DFT results

Compound	Space group	Theory	Remark	ΔH_mix relative to BiSCl (P3m1) and BiSI (P3m1) [meV atom⁻¹]
Bi4S4ICl3	No. 156	vdW-DF3-opt2	doubtful: it includes the strain energy of another functional's geometry	5.382